{"formula": "orthorhombic Cu2HgGeS2Se2", "sg": "Fmm2, #42", "xc": "PET-MAD-S 1.6+D3(BJ) (machine-learned potential)", "volume per atom [Å³/atom]": 21}
{"formula": "monoclinic Ni7Sn8", "sg": "P2/m, #10", "case": "Sn(i)^0 defect, 30-atom cell, Ni-rich growth conditions", "xc": "SOGGA", "remark": "doubtful: it includes the strain energy of another functional's geometry", "formation energy [eV]": 2.2}
{"formula": "tetragonal Ti3VFe4", "sg": "P4/mmm, #123", "xc": "GGA-PBEsol", "volume per atom [Å³/atom]": 12}
{"formula": "orthorhombic Pt3Au", "sg": "Cmmm, #65", "case": "Zn(Au) defect, 1/8 substitution", "xc": "MACE-MPA-0 (machine-learned potential)", "substitutional energy [eV]": -1.7}
{"formula": "Al2Si2O7", "case": "(010) film, thickness t ≈ 12 Å (ordered-cell indices), Sc substitution at the outermost Al sites", "xc": "HSE", "ionization potential (IP) [eV]": 6.7}
{"formula": "MoNi7", "sg": "Fm-3m", "xc": "optPBE-vdW", "density of states N(E) averaged over approximately E_F ± 0.4 eV [states/eV per atom]": 1.452, "electron spin polarization in an energy window around E_F [%]": -12.84, "maximum atom-resolved spin moment [Bohr magnetons]": 0.489}
{"formula": "tetragonal V8Co(110) slab", "sg": "I4/mmm, #139", "case": "film 6.2 angstroms in thickness", "xc": "r²SCAN+rVV10", "electron work function [eV]": 5.0}
{"formula": "tetragonal Al3AsSb2(100) slab", "sg": "I-4m2, #119", "case": "film 10.6 angstroms in thickness", "xc": "HISS", "ionization potential (IP) [eV]": 5.5}
{"formula": "Pb2TiSnO6", "sg": "R3", "case": "In substituting for Pb (site 2 of 2), 1 in 8", "xc": "r²SCAN+rVV10", "net μ_spin per cell [Bohr magnetons]": 1, "maximum atom-resolved spin moment [Bohr magnetons]": 0.226}
{"formula": "orthorhombic Co4Ru2NiPdCu6", "sg": "Amm2, #38", "xc": "r²SCAN+rVV10", "calculated bandgap [eV]": 0.0}
{"formula": "monoclinic Cd4Hg3Se3Te4", "sg": "Cm, #8", "case": "V(Te)^0 defect (site 3 of 4), 42-atom supercell, elemental reference states", "xc": "r²SCAN", "formation energy [eV]": 1.4}
{"formula": "Ti3Ir2CoIn2Al", "sg": "Amm2", "xc": "GGA-PBEsol", "net spin moment [μB/atom]": 0.0}